Calculated properties

Crystal, Theory, Binding energy [meV/Å²], Spacing [Å], Interface dipole [eV]
vertical InSe/PtO2 heterostructure of monolayers, r2SCAN+rVV10, 13.9, 3.08, -0.129
vertical SnO/InSe heterostructure of monolayers, r2SCAN+rVV10, 10.4, 3.81, -0.0665
vertical YOI/GeSe heterostructure of monolayers, r2SCAN+rVV10, 14.4, 3.56, -0.148
CdBr2 on BiTeI, r2SCAN+rVV10, 9.40, 3.62, -0.0231